Computed values

When the (C_B + Si_B) complex in cubic boron nitride (charge +1, spin 1/2, about Cs symmetry, nucleus: B with 4 N at 1.55 to 1.61 Å, 2.58 Å from the atom with the most spin, mean of 2 alike) is calculated with DD-PBE0 on HSE06 geometries (remark: this charge is never the stable one), the isotropic ¹¹B hyperfine coupling constant is 4.26 MHz, the axial part b of the boron-11 hyperfine tensor (where A∥ = a + 2b) is 1.22 MHz, the boron-11 quadrupole coupling constant (QCC) is 0.54 MHz and the N↑ − N↓ in the atom's Voronoi cell is 0.009 electrons.